non-crystalline SiO2 with 4.1 surface OH per nm², reaction O-H* + O-Mn(iPr-amd)* → (O)2Mn* + HiPr-amd (later ligand exchange; following O-H* + Mn(iPr-amd)2 → O-Mn(iPr-amd)* + HiPr-amd; the grafted Mn is bonded to one O and one OH of the surface; iPr-amd = N,N'-diisopropylacetamidinato), A = 1.45 nm² per surface cell
functional: transition-state theory on r2SCAN+rVV10
remark: this method missed its lab check on barriers; a second program differs on some of this step's energies; one patch of a glass that a learned potential made; the products lie above the transition state
log10 of the rate constant in s⁻¹ at 100 °C: 11.8
log10 of the rate constant in s⁻¹ at 200 °C: 11.9
log10 of the rate constant in s⁻¹ at 300 °C: 12.1
log10 of the rate constant in s⁻¹ at 400 °C: 12.1